Simulation summary

Formula, Space group, Theory, Calculated density [g/cm3], Decomposition energy ΔEd (compound minus competing phases) [meV/atom]
BaV₃O₈, P2₁/m, r2SCAN+U, 4.29, -17